According to r²SCAN, Li2MnTeO6 (space group P-31c) has a net magnetic moment of 0.00 μB/atom.
According to GGA-PBEsol, FeMgSiO4 (space group Imm2, orthorhombic) has a net magnetic moment of 0.00 μB/atom.
At the r²SCAN+U level, FeAgCs2F6 (space group R-3m, rhombohedral) shows a net magnetic moment of 0.00 μB/atom.
At the GGA-PBE level, Ta3N4 (space group I-43d, cubic) shows a net magnetic moment of 0.00 μB/atom.
According to r²SCAN+rVV10, thiospinel Ni2CuS4 has a net magnetic moment of 0.14 μB/atom.
According to r²SCAN, ScNaBr4 (space group C2/c, monoclinic) has a net magnetic moment of 0.00 μB/atom.
At the r²SCAN+rVV10 level, MoV2O8 (space group Pmmn, orthorhombic) shows a net magnetic moment of 0.00 μB/atom.
According to PBE0, half-Heusler CoNbGe has a net magnetic moment of 0.00 μB/atom.
At the r²SCAN+rVV10 level, EuIF (space group Pnma, orthorhombic) shows a net magnetic moment of 2.33 μB/atom.
According to GGA-PBE, Pt3La (space group R-3m, rhombohedral) has a net magnetic moment of 0.00 μB/atom.
According to r²SCAN, Ru4V2SiAs (space group P4/mmm, tetragonal) has a net magnetic moment of 0.00 μB/atom.
According to r²SCAN+U, K2CoCl4 (space group P21/m) (remark: the magnetic order is undecided) has a net magnetic moment of 0.00 μB/atom.